Computed values

* SnBe2SiSbAs3 (#1): LDA (remark: doubtful: it includes the strain energy of another functional's geometry) excess enthalpy over a mechanical mixture of I-4 Be2SnSiAs4 and I-4 Be2SnSiSb4 17.32 meV per atom